Calculated properties

With DFT (LDA), we obtain for perovskite SrTiO3 with 4 Ba for Sr in 8 formula units (one quasi-random cell, (111) film at 0% biaxial strain, space group Cc, pseudocubic axes a ≤ b ≤ c, single domain at 0 K and fixed strain) (remark: the same calculation in r2SCAN+rVV10 missed its lab check; for one orientation of the dopants; seems to include a switch that may be irreversible; the cell is polar, so this may be a frozen ferroelectric's response; omits the quantum motion that keeps real SrTiO3 non-polar) an out-of-plane differential permittivity averaged over fields from −1 to +1 MV/cm of 331, an out-of-plane polarization change ΔP_⊥ under a field of 1 MV/cm applied in the stiffer sense of 23.17 μC/cm2 and an out-of-plane W_st at 1 MV/cm (stiffer field polarity) of 4.68 J/cm³.

Calculations on an O atom (bonded to 3 Zn; to 4 Zn without the defect; 3.69 Å from the defect) at an O vacancy (charge 0; the missing O was bonded to 1 Ga and 2 Zn; nearest metals Zn at 1.6 Å, Zn at 1.6 Å, Ga at 1.6 Å, Zn at 3.3 Å and Zn at 3.4 Å) in Ga-Zn-O in the amorphous phase (Ga:Zn at. ratio 1:2) with HSE06 on r2SCAN geometries (remark: such values missed their lab check; a learned potential made the glass) yield a C_Q(¹⁷O) of 3.09 MHz.

Calculations on a surface Zn atom (bonded to 3 O, and to O of the adsorbate; level with the adsorbate-free surface's top heavy atom; Zn-O 1.93 to 2.07 Å, Zn-adsorbate O 1.94 Å) beside reacted HCOOH (split into CHO2 (on Zn) and H (on O)) on wurtzite (B4) ZnO with a bare (10-10) surface (adsorbed at a surface density of 0.75 × 10¹⁴ per cm²) with PBEsol ΔSCF on r2SCAN+rVV10 geometries (remark: its calibration, in a metal, may not carry over; other products may be lower) yield an E_B(Zn 2p3/2) (adsorbate-free surface E_vac = 0, calibrated to one experimental line) of 1026.67 eV.

With DFT-HSE06, we obtain for a defect pair of an oxygen vacancy and oxygen-site carbon in alpha-quartz SiO2 (μ_tot(q = +3) = 1 μB, μ_tot(q = +2) = 0 μB, q = +2 in a metastable atomic configuration) (remark: one charge is never the lowest (negative U); the pair isn't bound at some charges; an unsure charge correction) a ΔQ in the one-dimensional configuration coordinate diagram (+3/+2) of 9.96 amu^½ Å and a maximum atomic displacement between charge states +3 and +2 of 1.00 Å.

With r2SCAN+rVV10, we obtain for La substituting for Hf paired with an O vacancy at the 180° domain wall on (110) in polar orthorhombic (Pca2₁) Hf0.5Zr0.5O2 (tetragonal pattern flipped across the wall, polar layers aligned, layered cation order alternating along c, q = +1, sites (0, 0, 0) and (0.25, -0.25, -0.25) in the non-polar parent cell, 3-coordinated O site, 74 Å² of wall per defect, O passing through the cation plane as the wall moves) (remark: not checked against measurements; the defect changes its form as the wall passes; a layer can be half reversed, so the wall's places are only nominal; the wall slides freely from some places; depends on the cell's width; uncorrected for its images' field, which can attract the wall) an overall energy barrier for the domain wall to pass the defect, easier direction of 0.988 eV and an overall DW propagation barrier across the defect site (harder direction) of 1.469 eV.

Calculations on Si(CH3)3(OH)* dissociation into Si(CH3)3* and OH* on W(110) with harmonic transition-state theory on optB88-vdW//rev-vdW-DF2 (remark: the same calculation in rev-vdW-DF2 missed its lab check on barriers) yield a log10 of the forward rate coefficient in s⁻¹ at 200 °C of 4.0, a log10 of the forward rate coefficient in s⁻¹ at 300 °C of 5.2, a log10 of the forward rate coefficient in s⁻¹ at 400 °C of 6.1, a log10 of the reverse rate constant in s⁻¹ at 300 °C, per site at unit coverages of 2.9 and a log10 of the probability of reaction per surface impingement from the gas at 300 °C of -2.2.

With DFT-HSE06, we obtain for Pt adatom on freestanding monolayer 1T-ZrS2 (remark: such sites, shapes and spins missed their lab check) a μ_spin, net, at charge +2 of 0.0 μ_B, a Pt–S bond length to the nearest neighbor (q = +2) of 2.32 Å, a z(Pt) − z(outer atomic plane), charge state q = +2 of 0.27 Å, a net Bader charge of Pt in the +2 charge state of 0.13 e, a μ_spin, net, at charge +1 of 1 μ_B and a Pt–S bond length to the nearest neighbor (q = +1) of 2.26 Å.

Calculations on gaseous SiClI (name: chloroiodosilylene) with G0W0@ωB97X-D3(BJ)//ωB97X-D3(BJ) (remark: not checked against measurements) yield an ionization energy of occupied level 8, counted from the highest, degenerate levels grouped of 21.4 eV and an ionization energy of occupied level 9, counted from the highest, degenerate levels grouped of 25.6 eV.

With rev-vdW-DF2, we obtain for RuH2(PF3)4 adsorbed on Ru(0001) precovered with 10.1 H per nm² (1.59 nm² cell) (remark: an adsorbed state may be short-lived; it may split as it lands; the search may have missed a lower arrangement of the layer) an adsorbate net charge from Bader charge analysis of -0.09 e, a ΔΦ (after minus before adsorption) of -0.02 eV and a highest harmonic vibrational frequency of the adsorbate of 1918 cm⁻¹.

With DFT-HSE06, we obtain for a Ga dangling bond (backed by two As and one O) with added NH2 near the interface of Al2O3 on cation-terminated In0.5Ga0.5As(001) (0.3 Å into the In0.5Ga0.5As from interface 2, the lower cation-terminated (001) face of In0.5Ga0.5As against Al2O3) (remark: one site in one model; the site was built around H, so may be tight; a lower structure may be missing; the passivant also bonds to other atoms; not checked against measurements) an E_bind (>0 = bound) relative to free NH2•, charge 0 before and after of 3.34 eV, a NH2 binding energy (positive = bound), free-radical reference, Fermi level at the top of the In0.5Ga0.5As valence band of 2.17 eV, a binding energy relative to an isolated NH2 radical (positive if bound), E_F at the middle of the In0.5Ga0.5As gap of 2.43 eV and a NH2 removal energy to a free NH2 radical with E_F at the In0.5Ga0.5As conduction-band minimum of 2.69 eV.

With TASK, we obtain for Si on C's site near the interface of nitrided SiO2 on the polar faces of 4H-SiC (3.1 Å into the 4H-SiC from interface 2, the C face, (000-1), of 4H-SiC against nitrided SiO2, at a site bonded to 4 Si) (remark: one site in one model; the same calculation in HSE06 missed its lab check) an effective correlation energy U for defect charge q = -1 of 0.28 eV.

Calculations on the gas-phase conversion of SiH3N(CH3)2 to CH3N(CH3)SiH2SiCl3 via silylation by Si2Cl6 with release of SiHCl3 with transition-state theory with Eckart tunneling on ωB97M-V//ωB97X-D3(BJ) (remark: not checked against measurements) yield a log10 of the per-collision reaction probability at 100 °C in the high-pressure limit of -34.8, a log10 of the per-collision reaction probability at 200 °C in the high-pressure limit of -28.8, a log10 of the per-collision reaction probability at 300 °C in the high-pressure limit of -24.8 and a log10 of the per-collision reaction probability at 400 °C in the high-pressure limit of -22.0.

Calculations on titanium-site nickel in rutile TiO2 (charge -2, spin 1, about D2h symmetry, nucleus: O with 2 Ti at 1.87 Å and 1 Ni at 2.04 Å, 2.04 Å from the atom with the most spin, mean of 2 alike) with DFT-HSE06 yield a site-projected net spin of p character (PAW sphere) of 0.015 electrons.

Calculations on IrF6 on CO-precovered Ir(211) (7.3 CO/nm²) (1.09 nm² surface supercell) with optB88-vdW//rev-vdW-DF2 (remark: the same calculation in rev-vdW-DF2 missed its lab check on clean surfaces; the layer has a lower arrangement that the search missed) yield an adsorption energy ΔE_ads (exothermic negative) of -2.87 eV.

With RPBE//r2SCAN+rVV10, we obtain for the etch step (*Si)2(*SiF)SnF + F2(g) → (*Si)(*SiF)SnF2 + *SiF (F2 breaking the Sn-Si back bond; Sn in place of the reacting Si atom) on Si(100)-(2×1), with one F on each dimer atom (1.18 nm² cell) (remark: not checked against measurements) a product energy relative to the separated reactants of -5.49 eV.

Calculations on gaseous GaO(OH) (name: hydroxooxogallium) with binary-encounter-Bethe (BEB) theory on G0W0 levels//ωB97X-D3(BJ) (remark: not checked against measurements) yield an ionization rate constant K_iz for Maxwellian electrons at T_e = 2 eV of 1.5e-16 m³/s, an ionization rate constant K_iz for Maxwellian electrons at T_e = 3 eV of 1.3e-15 m³/s, an ionization rate constant K_iz for Maxwellian electrons at T_e = 5 eV of 8.4e-15 m³/s and an ionization rate constant K_iz for Maxwellian electrons at T_e = 10 eV of 4.4e-14 m³/s.

With DFT-HSE06, we obtain for Au on C's site in C (Fd-3m) (net spin 3 μB at charge 0 and 2 μB at charge -1) a ΔQ in the one-dimensional configuration coordinate diagram (0/-1) of 1.35 amu^½ Å and a maximum atomic displacement between charge states 0 and -1 of 0.09 Å.

Calculations on the reaction Si2H6* → 2 SiH3* on Ru/Si-terminated CsCl-type RuSi(110) precovered with 14.4 Si per nm² (0.97 nm² surface supercell) with RPBE//rev-vdW-DF2 (remark: the surface itself rearranges; it binds differently on the clean surface) yield a coverage-induced shift of the transition-state energy from its clean-surface value, both relative to the gas phase of 2.37 eV.

With harmonic transition-state theory on rev-vdW-DF2, we obtain for the reaction Rh(C2H4)2(acac)* → Rh(CH3C(O)CHC(CH2)O)(C2H4)2* + H* on Rh(111) precovered with 1.3 acac per nm² (1.57 nm² cell, acac: acetylacetonate) (remark: this method missed its lab check on clean surfaces' barriers; any barrier to entering the layer is left out; may be too fast, as any rise to the separated fragments isn't counted) a log10 of the unblocked reaction probability per gas-surface encounter at 300 °C (no blocking by the layer) of 0.0.

With HISS, we obtain for O_i near the SiO2/Si-strained Si0.75Ge0.25(110) interface (1.8-Å depth in Si0.75Ge0.25 relative to interface 1, 2 Si first neighbours at q = 0 versus 2 at q = -2) (remark: one site in one model; the same calculation in HSE06 missed its lab check) an effective correlation energy U for defect charge q = -1 of -1.18 eV.

With LDA on r2SCAN+rVV10 geometries, we obtain for a vacuum-separated ZrO2 (101) slab containing 8 cation planes and constructed from the non-centrosymmetric orthorhombic structure (space group Pca2_1) (polar along c, each face carrying 1 H2O per 37 Å² cell, with 1 H⁺ fewer on the positive face and 1 more on the negative face) (remark: not checked against measurements; the bare film is only metastable) a reaction energy ΔE_rxn for H2O uptake (per cell, bare-film reference, negative if downhill) of -5.251 eV.

Calculations on the aqueous conversion of [Ag(C2H4NO2)2]⁻ (distorted T-shaped, singlet, ligand bound by 2 amine N and 1 carboxyl O) to [Ag(C2H4NO2)2]⁻ (seesaw, singlet, ligand bound by 2 amine N and 2 carboxyl O) (ligand, in any protonation state: glycinate) with ωB97M-V/SMD//B3LYP-D4 with no outer waters (remark: not checked against measurements) yield a standard Gibbs free energy change at 25 °C of 1.8 kJ/mol.

With r2SCAN+rVV10 with PBEsol's Born charges and ε∞, we obtain for perovskite SrZrO3 with 1 Al and 1 Nb both substituting for Zr per 8 formula units (lowest-energy arrangement found, stress-free, space group P-1, pseudocubic axes with a ≤ b ≤ c, single domain at 0 K, clamped strain) (remark: not checked against measurements) an ε_r along b between E = −1 and +1 MV/cm of 47.3, an induced polarization ΔP along b at E = 1 MV/cm of 4.10 μC/cm2 and a stored energy density U under an electric field of 1 MV/cm along b of 2.04 J/cm³.

With DD-PBE0 on HSE06 geometries, we obtain for Si on Ga's site next to a vacancy of Ga in zinc-blende GaAs (F-43m) (charge 0, spin 1, about C1 symmetry, nucleus: Ga with 4 As at 2.45 to 2.47 Å, 2.45 Å from the atom with the most spin) (remark: the ground state is unsure) a net spin within the atom's Voronoi cell of 0.016 electrons.